First-principles data

MACE-MPA-0+D3(BJ) (machine-learned potential) predicts that Bi substituting for Te (BiTe) (next to 3 Cd and 1 Mg) in ordered Mg0.5Cd0.5S0.25Te0.75 [P1] (substituted fraction x = 1/12) has a substitutional energy of 1.6 eV.

DFT-PBEsol predicts that Ta substituting for Hf (TaHf) in HfMoGa6 [P4/mmm] (substituted fraction x = 1/4) has a substitutional energy of 0.9 eV.

SevenNet-l3i5 (machine-learned potential) predicts that Te substituting for Cu (site 2 of 2) in kesterite Cu2ZnGeS4 [I-4] (1 in 8) (remark: doubtful: the cells may differ in a second way, such as a distortion that only some of them made, so their differences needn't come from the stated change) has a substitutional energy of 2.3 eV.

r2SCAN+SOC predicts that N substituting for Te (N_Te) in V2Te [P4/nmm] (substituted fraction x = 1/8) (remark: doubtful: it includes the strain energy of another functional's geometry) has a substitutional energy of -1.6 eV.

DFT-r2SCAN gives Zr substituting for Y (ZrY) in Y4ScSe4 [I4/m] (substituted fraction x = 1/16) a substitutional energy of 1.4 eV.

DFT-HSE06 gives Cl substituting for B (ClB) in Ba2Pt6BGe [R-3m] (substituted fraction x = 1/4) a substitutional energy of 3.0 eV.

DFT-HSE06 predicts that Si substituting for Ga (SiGa) in Ir2ZnGa [Fm-3m] (substituted fraction x = 1/8) has a substitutional energy of -0.8 eV.

SevenNet-0+D3(BJ) (machine-learned potential) predicts that Cl substituting for F (site 4 of 6) in BaBi2F12 [P-1] (1 in 24) has a substitutional energy of 1.2 eV.

DFT-r2SCAN predicts that Ni substituting for Co in MnCo2CSn [P4/mmm] (1 in 12) (remark: doubtful) has a substitutional energy of -0.1 eV.

GAM gives Sr substituting for Y (SrY) in LaYAgZn [P4mm] (substituted fraction x = 1/8) (remark: doubtful: it includes the strain energy of another functional's geometry) a substitutional energy of 0.6 eV.

DFT-HSE06 gives Si substituting for Ge (SiGe) in Ni2ZrGe2 [I4/mmm] (substituted fraction x = 1/10) a substitutional energy of -0.6 eV.

DFT-PBEsol predicts that Si substituting for Ga (SiGa) (site 1 of 5) in InGa5PSb5 [P3m1] (substituted fraction x = 1/20) has a substitutional energy of 1.0 eV.

SCAN+rVV10 gives La substituting for Sr (LaSr) in Sr2RuAlO6 [Fm-3m] (substituted fraction x = 1/8) (remark: not the ground state; doubtful: it includes the strain energy of another functional's geometry) a substitutional energy of -2.3 eV.

optB88-vdW predicts that Sn substituting for Sb (SnSb) in CaZnSbH [R3m] (substituted fraction x = 1/8) (remark: doubtful: it includes the strain energy of another functional's geometry) has a substitutional energy of 0.9 eV.

DFT-HSE06 predicts that Cs substituting for K (CsK) in KAuBr6 [P-1] (substituted fraction x = 1/4) (remark: doubtful: it includes the strain energy of another functional's geometry) has a substitutional energy of -0.2 eV.

DFT-PBEsol gives B substituting for C (B_C) (next to 2 Hf and 4 V) in Hf2VC3 [I4/mmm] (substituted fraction x = 1/15) a substitutional energy of 0.1 eV.

DFT-HSE06 predicts that P substituting for Li (PLi) in Li2O [Fm-3m] (substituted fraction x = 1/32) (remark: doubtful: it includes the strain energy of another functional's geometry) has a substitutional energy of 5.1 eV.

r2SCAN+rVV10 gives Cu substituting for Ni (CuNi) in HfNiP [P-6m2] (substituted fraction x = 1/12) a substitutional energy of 1.0 eV.

PET-OMAD-S (machine-learned potential) predicts that Nb substituting for Zr (NbZr) in ordered Hf0.5Zr0.5As0.5P0.5 [P63mc] (substituted fraction x = 1/8) has a substitutional energy of 1.3 eV.

DFT-r2SCAN predicts that Au substituting for Pd (AuPd) (4-fold site) in Ca2MgPd3As4 [P-4m2] (substituted fraction x = 1/12) has a substitutional energy of 0.5 eV.

r2SCAN+rVV10 gives Zr substituting for Ta (ZrTa) (next to 12 Co and 4 Ta) in ordered Ta0.75Nb0.25Co2 [P-4m2] (substituted fraction x = 1/6) a substitutional energy of -0.1 eV.

DFT-HSE06 gives Sn substituting for Sb (site 1 of 2) in FrRbSb3 [Fmmm] (1 in 18) a substitutional energy of 0.5 eV.

DFT (LDA) gives Sn substituting for Nb in NbMoN [P3m1] (1 in 9) (remark: doubtful: it includes the strain energy of another functional's geometry) a substitutional energy of 2.4 eV.

optB88-vdW predicts that Br substituting for N in InN [F-43m] (1 in 16) (remark: doubtful: it includes the strain energy of another functional's geometry) has a substitutional energy of 0.9 eV.